First-principles data

crystal	symmetry	case	functional	remark	result
zincite (ZnO)	-	silicon-for-zinc substitution next to a silver-for-zinc substitution, charge +2, spin 1/2, about C1 symmetry, nucleus: O with 3 Zn at 1.93 to 2.02 Å and 1 Ag at 2.09 Å, 2.09 Å from the atom with the most spin	DD-PBE0 on HSE06 geometries	-	isotropic ¹⁷O hyperfine coupling a -15.6 MHz; axial ¹⁷O hyperfine coupling b (A∥ = a + 2b) -20.2 MHz; quadrupole coupling eQVzz/h of ¹⁷O -1.47 MHz; net spin on the atom (in its Voronoi cell) 0.118 electrons
HfO2	Pca21	Mg on Hf's site next to interstitial H, charge 0, spin 1/2, about C1 symmetry, nucleus: O with 3 Hf at 2.05 to 2.15 Å, 2.76 Å from the atom with the most spin	HSE06	this charge is never the stable one; the electron may be partly the host's own	isotropic ¹⁷O hyperfine coupling a -5.63 MHz; axial ¹⁷O hyperfine coupling b (A∥ = a + 2b) -4.45 MHz; quadrupole coupling eQVzz/h of ¹⁷O 2.32 MHz; field-gradient asymmetry η 0.68; net spin on the atom (in its Voronoi cell) 0.023 electrons; net s spin on the atom (in its PAW sphere) 0.001 electrons
sapphire (Al$_2$O$_3$)	-	zinc-for-aluminum substitution next to a carbon-for-aluminum substitution, charge +2, spin 1, about C1 symmetry, nucleus: O with 2 Al at 1.86 to 1.90 Å and 1 Zn at 1.96 Å, with the most spin	DD-PBE0 on HSE06 geometries	-	isotropic ¹⁷O hyperfine coupling a -30.2 MHz; axial ¹⁷O hyperfine coupling b (A∥ = a + 2b) -63.3 MHz; quadrupole coupling eQVzz/h of ¹⁷O -13.8 MHz; net spin on the atom (in its Voronoi cell) 0.831 electrons
argutite (GeO$_2$)	-	oxygen vacancy defect next to an arsenic-for-germanium substitution, charge 0, spin 1/2, about Cs symmetry, nucleus: O with 2 Ge at 1.84 to 1.85 Å and 1 As at 2.00 Å, 3.49 Å from the atom with the most spin, mean of 2 alike	PBEsol on HSE06 geometries	this charge is never the stable one	isotropic ¹⁷O hyperfine coupling a -15.5 MHz; axial ¹⁷O hyperfine coupling b (A∥ = a + 2b) -3.28 MHz; quadrupole coupling eQVzz/h of ¹⁷O 7.38 MHz; net spin on the atom (in its Voronoi cell) 0.021 electrons
ZrHfO$_4$	Pc, no. 7	tungsten-for-hafnium substitution next to a fluorine-for-oxygen substitution, polar orthorhombic phase, Hf and Zr in alternate (001) planes, charge -1, spin 1, on the O site with 2 Hf and 1 Zr at a mean 2.11 Å, about C1 symmetry, nucleus: O with 2 Zr at 2.13 to 2.25 Å, 1 W at 2.15 Å and 1 Hf at 2.21 Å, 2.15 Å from the atom with the most spin	HSE06	-	isotropic ¹⁷O hyperfine coupling a -2.83 MHz; axial ¹⁷O hyperfine coupling b (A∥ = a + 2b) 2.52 MHz; quadrupole coupling eQVzz/h of ¹⁷O 1.38 MHz; field-gradient asymmetry η 0.57; net spin on the atom (in its Voronoi cell) 0.085 electrons; net s spin on the atom (in its PAW sphere) 0.001 electrons
bixbyite In$_2$O$_3$	Ia$\bar{3}$, no. 206	bismuth-for-indium substitution, charge +1, spin 1/2, on the In site with 6 O at a mean 2.19 Å, about C2 symmetry, nucleus: O with 1 Bi at 2.17 Å and 3 In at 2.21 to 2.26 Å, 2.17 Å from the atom with the most spin, mean of 2 alike	DD-PBE0 on HSE06 geometries	-	isotropic ¹⁷O hyperfine coupling a -63.4 MHz; axial ¹⁷O hyperfine coupling b (A∥ = a + 2b) -23.0 MHz; quadrupole coupling eQVzz/h of ¹⁷O -2.88 MHz; net spin on the atom (in its Voronoi cell) 0.135 electrons
beta-Ga$_2$O$_3$	C2/m, no. 12	magnesium-for-gallium substitution next to an iron-for-gallium substitution, charge -1, spin 5/2, on the Ga site with 6 O at a mean 2.00 Å and the Ga site with 6 O at a mean 2.00 Å, about C1 symmetry, nucleus: O with 2 Ga at 1.83 to 1.93 Å and 1 Fe at 1.99 Å, 1.99 Å from the atom with the most spin	DD-PBE0 on HSE06 geometries	-	isotropic ¹⁷O hyperfine coupling a -13.0 MHz; axial ¹⁷O hyperfine coupling b (A∥ = a + 2b) -2.49 MHz; quadrupole coupling eQVzz/h of ¹⁷O 4.39 MHz; net spin on the atom (in its Voronoi cell) 0.115 electrons
α-quartz SiO2	P3221	Al on Si's site next to interstitial K, charge +1, spin 1/2, about C1 symmetry, nucleus: O with 2 Si at 1.61 to 1.62 Å, 2.56 Å from the atom with the most spin	PBEsol on HSE06 geometries	HSE06, which gave the structure, may spread the hole too far	isotropic ¹⁷O hyperfine coupling a -9.01 MHz; axial ¹⁷O hyperfine coupling b (A∥ = a + 2b) -13.0 MHz; quadrupole coupling eQVzz/h of ¹⁷O -4.45 MHz; net spin on the atom (in its Voronoi cell) 0.079 electrons
monoclinic ZrO$_2$	P2$_1$/c, no. 14	vanadium-for-zirconium substitution, charge 0, spin 1/2, about C1 symmetry, nucleus: O with 1 V at 1.76 Å and 2 Zr at 2.27 to 2.28 Å, 1.76 Å from the atom with the most spin	PBEsol on HSE06 geometries	-	isotropic ¹⁷O hyperfine coupling a 4.96 MHz; axial ¹⁷O hyperfine coupling b (A∥ = a + 2b) 3.15 MHz; quadrupole coupling eQVzz/h of ¹⁷O -1.26 MHz; net spin on the atom (in its Voronoi cell) -0.033 electrons
rock-salt MgO	-	titanium-for-magnesium substitution next to a gallium-for-magnesium substitution, charge -1, spin 1, about C2v symmetry, nucleus: O with 5 Mg at 2.08 to 2.12 Å and 1 Ti at 2.28 Å, 2.28 Å from the atom with the most spin, mean of 2 alike	DD-PBE0 on HSE06 geometries	-	isotropic ¹⁷O hyperfine coupling a 1.00 MHz; axial ¹⁷O hyperfine coupling b (A∥ = a + 2b) -0.98 MHz; quadrupole coupling eQVzz/h of ¹⁷O -0.45 MHz; net spin on the atom (in its Voronoi cell) 0.019 electrons
anatase TiO2	I41/amd	Co on Ti's site, charge +2, spin 3/2, about C1 symmetry, nucleus: O with 1 Co at 1.85 Å and 2 Ti at 1.97 Å, 1.85 Å from the atom with the most spin	HSE06	a lower, rearranged state exists	isotropic ¹⁷O hyperfine coupling a -2.00 MHz; axial ¹⁷O hyperfine coupling b (A∥ = a + 2b) 2.53 MHz; quadrupole coupling eQVzz/h of ¹⁷O -6.50 MHz; field-gradient asymmetry η 0.33; net spin on the atom (in its Voronoi cell) 0.021 electrons; net s spin on the atom (in its PAW sphere) 0.001 electrons
zircon-type ZrSiO$_4$	-	hydrogen in an interstitial position next to an oxygen vacancy defect, charge -2, spin 1/2, about C1 symmetry, nucleus: O with 1 Si at 1.62 Å and 2 Zr at 2.19 to 2.21 Å, 3.71 Å from the atom with the most spin	HSE06	-	isotropic ¹⁷O hyperfine coupling a -6.46 MHz; axial ¹⁷O hyperfine coupling b (A∥ = a + 2b) -2.16 MHz; quadrupole coupling eQVzz/h of ¹⁷O -2.79 MHz; field-gradient asymmetry η 0.87; net spin on the atom (in its Voronoi cell) 0.037 electrons; net s spin on the atom (in its PAW sphere) 0.001 electrons
bixbyite Y$_2$O$_3$	-	hydrogen in an interstitial position next to a silicon-for-yttrium substitution, charge +1, spin 1/2, on the Y site with 6 O at a mean 2.28 Å, about C1 symmetry, nucleus: O with 3 Y at 2.20 Å, 2.9 Å from the atom with the most spin	r2SCAN on HSE06 geometries	this charge is never the stable one; in a test radical the isotropic part was over 25% off the all-electron value	isotropic ¹⁷O hyperfine coupling a -21.9 MHz; axial ¹⁷O hyperfine coupling b (A∥ = a + 2b) -4.85 MHz
HfSiO4	I41/amd	Al on Si's site next to Si on Hf's site, charge -2, spin 1/2, about C1 symmetry, nucleus: O with 1 Si at 1.59 Å and 1 Hf at 2.07 Å, 2.75 Å from the atom with the most spin	PBEsol on HSE06 geometries	-	isotropic ¹⁷O hyperfine coupling a -51.5 MHz; axial ¹⁷O hyperfine coupling b (A∥ = a + 2b) -4.69 MHz; quadrupole coupling eQVzz/h of ¹⁷O -2.44 MHz; net spin on the atom (in its Voronoi cell) 0.051 electrons